HSE06 ΔSCF on r2SCAN+rVV10 geometries predicts that an O atom (in C3H9HfNO; bonded to H and Hf) of the adsorbed product of the step (O)2Hf(NEtMe)2* + H2O → (O)2Hf(NEtMe)(OH)* + HNEtMe (earlier: Hf(NEtMe)4 binds at O-H and loses NEtMe as HNEtMe, then the grafted group loses NEtMe as HNEtMe to another O-H) on amorphous SiO$_2$ with a surface OH density of 4.1 nm⁻² (adsorbate coverage of 0.69 per nm²) (remark: its lab check passed, but had no case like this; one small patch, and a learned potential made the glass; the surface is metastable, as it has a lower form; the product may have lower forms) has a core-level O 1s binding energy (from the vacuum level of the adsorbate-free surface, calibrated to one measured line) of 537.37 eV and a core-level O 1s binding-energy shift (relative to the substrate's own line) of -0.80 eV. r2SCAN + one-dimensional multiphonon theory with HSE06 coupling gives a vacancy of O next to interstitial H in InGaZnO4 in P2/m (with its cations ordered, on the O site with 3 In + 1 Zn neighbours at a mean 2.12 Å, net spin 1 μB at charge +2 and 0 μB at charge +1, in a metastable form at charge +1) (remark: one charge is never the lowest (negative U); the pair isn't bound at some charges; one vibration describes it poorly; near or past the s-wave limit, so it only shows fast capture; such values missed their lab check badly, and real capture can be far faster) a direct multiphonon capture cross-section at 300 K (electron capture at charge +2) of 5.2e-12 cm². r2SCAN+rVV10 predicts that one H2O molecule in HfO$_2$ glass (site of lowest insertion energy in one supercell, nearest atom of the unperturbed glass 2.1 Å from its center, tightest contact H–O 1.33 Å, thermal motion neglected) (remark: a learned potential made the glass; for the intact gas, which may also react with the glass) has a harmonic wavenumber of the guest with the glass held still (highest mode) of 3580 cm-1, a harmonic wavenumber of the guest with the glass held still (2nd highest mode) of 2050 cm-1, a harmonic wavenumber of the guest with the glass held still (3rd highest mode) of 1570 cm-1, a harmonic wavenumber of the guest with the glass held still (4th highest mode) of 1030 cm-1, a harmonic wavenumber of the guest with the glass held still (5th highest mode) of 940 cm-1 and a harmonic wavenumber of the guest with the glass held still (6th highest mode) of 650 cm-1.